Q: What does r2SCAN on r2SCAN+rVV10 geometries give for a surface O atom (bonded to 2 H and Zr; donating an H bond to Se; 1.0 Å above the adsorbate-free surface's top heavy atom) beside reacted H2Se (split into HSe (on Zr) and H (on O)) on hydroxylated monoclinic ZrO2(-111), with 4.5 bridging OH per nm² (coverage 0.75 per nm²) (remark: other products may be lower)?
A: The ground-state Bader charge of O is -1.34 e and the atoms-in-molecules (AIM) charge on O with the core vacancy present and its charge counted is -0.92 e.

Q: What does r2SCAN on r2SCAN+rVV10 geometries give for a surface O atom (bonded to H and 3 La, and to Zr of the adsorbate; donating an H bond to N; 0.1 Å below the adsorbate-free surface's top heavy atom) beside the adsorbed product of the step O-H* + Zr(NMe2)4 → O-Zr(NMe2)3* + HNMe2 on hydroxylated hexagonal La2O3(0001), with 10.0 OH per nm² (coverage 0.83 per nm²) (remark: one of several forms of this termination; the surface is metastable, as it has a lower form; the product may have lower forms; a little less sure, as it converged slowly)?
A: The atoms-in-molecules (AIM) charge on O with the core vacancy present and its charge counted is -0.87 e.

Q: What does r2SCAN give for the Sc-W pair (Sc_Hf–W_Hf) in monoclinic HfO2 (space group P2_1/c) (defect charge of +1)?
A: The Q_O (Bader, single atom at r = 1.2 Å from the defect centre) is -1.20 e, the Q_O (Bader, single atom at r = 1.3 Å from the defect centre) is -1.14 e, the Q_O (Bader, single atom at r = 2.4 Å from the defect centre) is -1.16 e, the Q_O (Bader, single atom at r = 2.5 Å from the defect centre) is -1.29 e, the average Bader charge of 2 O atoms 2.6 Å from the defect center is -1.33 e and the Bader charge on a single O atom at 3.0 Å from the defect centre, the lower of 2 distinct values there is -1.36 e.

Task: estimate the r2SCAN result for the Ge-H pair (Ge_Y–H_i) in cubic Y2O3 (space group Ia-3) (charge +2, on the Y site with 6 O at 2.25 to 2.33 Å, atom: O with 1 H at 0.99 Å, 3 Y at 2.28 to 2.33 Å and 1 O at 2.61 Å, 1.0 Å from the defect).
Answer: ground-state Bader charge of O -1.42 e and change in O Bader charge relative to the perfect crystal 0.05 e

Task: estimate the r2SCAN result for the Li-H pair (Li_Ga–H_i) in beta-Ga2O3 (charge -1, on the Ga site with 4 O at 1.84 to 1.87 Å, atom: O with 2 Ga at 1.78 to 1.84 Å and 1 Li at 1.82 Å, 1.8 Å from the defect).
Answer: ground-state Bader charge of O -1.32 e and change in O Bader charge relative to the perfect crystal -0.02 e

Q: What does r2SCAN give for the Al-La pair (Al_Zr–La_Zr) in ordered Hf0.5Zr0.5O2 (space group Pc) (polar orthorhombic phase, Hf and Zr in alternate (001) planes, charge -2, atom: O with 2 Hf at 2.02 to 2.18 Å and 1 Zr at 2.05 Å, 2.9 Å from the defect)?
A: The ground-state Bader charge of O is -1.29 e and the change in O Bader charge relative to the perfect crystal is 0.05 e.

Q: What does r2SCAN give for a Nb-for-Mg substitution in MgO (charge +3, atom: O with 1 Nb at 1.99 Å and 5 Mg at 2.18 to 2.29 Å, 2.0 Å from the defect)?
A: The ground-state Bader charge of O is -1.48 e and the change in O Bader charge relative to the perfect crystal is 0.19 e.

Task: estimate the r2SCAN on r2SCAN+rVV10 geometries result for a surface O atom (bonded to 2 H and Zn; donating an H bond to O; 0.6 Å above the adsorbate-free surface's top heavy atom) beside intact adsorbed acetylacetone (enol) on hydroxylated (0001) slab of wurtzite ZnO (bridging OH: 5.6 nm⁻²) (coverage 0.92 × 10¹⁴ cm⁻²) (remark: the slab has an unscreened polarization field; at best metastable, as a reacted form is lower; a bond of the surface opens).
Answer: ground-state Bader charge of O -1.33 e and atoms-in-molecules (AIM) charge on O with the core vacancy present and its charge counted -1.00 e

Q: What does r2SCAN on r2SCAN+rVV10 geometries give for an O atom (in C2CoO2; bonded to C; one of 2 alike) of the adsorbed product of the step O-H* + CoCp(CO)2 → O-Co(CO)2* + CpH on hydroxylated α-Al2O3(0001), with 15.3 bridging OH per nm² (coverage 0.73 per nm²) (remark: the product may have lower forms; less sure, as electrons probably drifted into a level that the hole pulls down)?
A: The atoms-in-molecules (AIM) charge on O with the core vacancy present and its charge counted is -0.67 e and the Bader electron gain ΔN of the adsorbate in response to core ionization (overestimates the transferred charge) is 0.34.

Q: What does r2SCAN on r2SCAN+rVV10 geometries give for an O atom (in C5H5MgO3; bonded to 2 O) of the adsorbed product of the step O-Mg(C5H5)* + O3 → O-Mg(C5H5O3)* (earlier: MgCp2 binds at O-H and loses Cp as CpH) on silanol-terminated SiO2 (α-cristobalite, (101) face) with 4.9 single ≡Si–OH sites per nm² (coverage 0.61 × 10¹⁴ cm⁻²) (remark: the product may have lower forms; less sure, as electrons probably drifted into a level that the hole pulls down)?
A: The atoms-in-molecules (AIM) charge on O with the core vacancy present and its charge counted is 0.00 e and the Bader electron gain ΔN of the adsorbate in response to core ionization (overestimates the transferred charge) is 0.07.

Task: estimate the r2SCAN result for a Li-for-Be substitution in wurtzite BeO (space group P6_3mc) (defect charge of -1).
Answer: average Bader charge of 4 O atoms 1.8 Å from the defect center -1.69 e, average Bader charge of 10 Be atoms 2.7 Å from the defect center 1.72 e and Q_O (Bader, single atom at r = 2.7 Å from the defect centre) -1.73 e